Simulation summary

Formula	Space group	Functional	Result
cubic Pt4Zn3Ge3Si2	P-43m, No. 215	r²SCAN	ρ 10.17 g/cm3; formation energy ΔE_cp relative to the most competing phases 75 meV atom⁻¹; energy of cohesion 4.41 eV atom⁻¹; Fermi-level density of states 0.47 per eV per atom
cubic Li3SbSe3	P213, No. 198	r2SCAN+rVV10	ρ 4.24 g/cm3; formation energy ΔE_cp relative to the most competing phases 92 meV atom⁻¹; energy of cohesion 3.18 eV atom⁻¹
Hf3CON	Imm2	PBE	ρ 13.15 g/cm3; formation energy ΔE_cp relative to the most competing phases 108 meV atom⁻¹; energy of cohesion 7.58 eV atom⁻¹; Fermi-level density of states 0.31 per eV per atom
MgFe2P2	I4/mmm	r²SCAN	ρ 5.12 g/cm3; formation energy ΔE_cp relative to the most competing phases 77 meV atom⁻¹; energy of cohesion 4.01 eV atom⁻¹; Fermi-level density of states 0.42 per eV per atom
KNbMoN4	I-4	r²SCAN	ρ 3.31 g/cm3; energy of cohesion 5.26 eV atom⁻¹
monoclinic Nb2O3I2Br2	C2, No. 5	r2SCAN+rVV10	ρ 4.55 g/cm3; formation energy ΔE_cp relative to the most competing phases 42 meV atom⁻¹; energy of cohesion 4.86 eV atom⁻¹
orthorhombic RbY2CuS4	Cmcm, No. 63	r2SCAN+rVV10	ρ 4.10 g/cm3; formation energy ΔE_cp relative to the most competing phases -24 meV atom⁻¹; energy of cohesion 5.18 eV atom⁻¹
tetragonal Cs2Na2TiSe4	P42/mcm, No. 132	r2SCAN+rVV10	ρ 3.63 g/cm3; formation energy ΔE_cp relative to the most competing phases 10 meV atom⁻¹; energy of cohesion 3.59 eV atom⁻¹